a NiGeP₃(010) slab (Cc) (10.6 Å thick) was studied in PET-OMat-S (machine-learned potential), where its surface energy equals 0.74 J/m².